* Li4NCl (R-3m), +0.5% biaxial strain in the (0001) plane: LDA volume 12.0 Å³ per atom
* RbCuAg2TeSe (Cm): MACE-MPA-0 (machine-learned potential) bulk modulus 12 GPa